DFT results

Task: estimate the r2SCAN meta-GGA result for rhombohedral NaSr3BiO6 (sodium strontium bismuth oxide) in R-3c, rhombohedral (at 600 K).
Answer: lattice thermal conductivity within one 100 nm grain (a) 1.6 W/(m K), lattice thermal conductivity within one 100 nm grain (b) 1.6 W/(m K) and lattice thermal conductivity within one 100 nm grain (c) 1.8 W/(m K)